Computed values

Mg6AuGa5 (space group Cmmm) | r2SCAN | resistivity–mean free path product along the worst axis: 9.14 ×10⁻¹⁶ Ω m²
tetragonal Pt3Mn2Ta (space group P4/mmm, no. 123) | r2SCAN | resistivity–mean free path product along the worst axis: 42.4 ×10⁻¹⁶ Ω m²
orthorhombic Eu2Ge (space group Pnma, no. 62) | r2SCAN | resistivity–mean free path product along the worst axis: 234 ×10⁻¹⁶ Ω m² | current spin polarisation P: 100 %
trigonal GaFe8Ta3 (space group P3m1, no. 156) | r2SCAN | resistivity–mean free path product along the worst axis: 26.5 ×10⁻¹⁶ Ω m² | current spin polarisation P: -6 %
TiV5 (space group C2/m) | r2SCAN | resistivity–mean free path product along the worst axis: 14.8 ×10⁻¹⁶ Ω m²
monoclinic RhMgGd2O6 (space group P21/c, no. 14) | r2SCAN | resistivity–mean free path product along the worst axis: 450 ×10⁻¹⁶ Ω m² | current spin polarisation P: 100 %
Sc4PtCu2Ag (space group R-3m) | r2SCAN | resistivity–mean free path product along the worst axis: 13.5 ×10⁻¹⁶ Ω m²
hexagonal AlCuGd (space group P-62m, no. 189) | r2SCAN | resistivity–mean free path product along the worst axis: 25.3 ×10⁻¹⁶ Ω m² | current spin polarisation P: -36 %
orthorhombic AuAg2Ca6 (space group Immm, no. 71) | r2SCAN | resistivity–mean free path product along the worst axis: 24.8 ×10⁻¹⁶ Ω m²
SrAu12Al6 (space group R-3m) | r2SCAN | resistivity–mean free path product along the worst axis: 18.4 ×10⁻¹⁶ Ω m²
orthorhombic Zn3Cu2Sr (space group Cmcm, no. 63) | r2SCAN | resistivity–mean free path product along the worst axis: 18.8 ×10⁻¹⁶ Ω m²
monoclinic Co2Mg3Sm4 (space group P2/m, no. 10) | r2SCAN | resistivity–mean free path product along the worst axis: 36.0 ×10⁻¹⁶ Ω m²